DFT results

Crystal  Symmetry  System  Functional  Result
alpha-Sr2CrO4  I4/mmm  -  LDA+U  density of states within about 0.2 eV of the Fermi level 0.316 states/eV per atom; spin polarisation near the Fermi level 100 %; largest spin moment on one atom 1.992 μB
rhombohedral VWCN  R-3m  -  DFT (PBEsol)  density of states within about 0.2 eV of the Fermi level 0.593 states/eV per atom; shear modulus (Hill average) 104.3 GPa; Young's modulus (Hill average) 281.9 GPa; elastic constant C11 486.5 GPa; elastic constant C12 191.4 GPa; elastic constant C13 243.8 GPa
rhombohedral In4NAs2P  R3m  -  HSE12s  density of states within about 0.2 eV of the Fermi level 0.053 states/eV per atom
anti-CdCl2-type Y2C  -  +0.8% equibiaxial strain in (0001)  HSE06 hybrid DFT  density of states within about 0.2 eV of the Fermi level 0.544 states/eV per atom; mean Fermi velocity 2.068 10⁵ m/s; energy relative to the unstrained cell 1.713 meV/atom; mean in-plane stress, positive in tension 1.556 GPa